Computed values

Task: estimate the DFT-PBEsol result for P substituting for N in In4NAs3 (space group P-4m2) (1 in 4).
Answer: theoretical gap between the highest occupied and lowest unoccupied levels 0.000 eV